NbV2C2Se2 in P-3m1, no. 164 was studied in DFT-r2SCAN, where its volume per atom equals 14.2 Å³/atom.
Within DFT-r2SCAN, BeCN2 in Pca2_1, no. 29 is found to have a bulk modulus K of 93 GPa.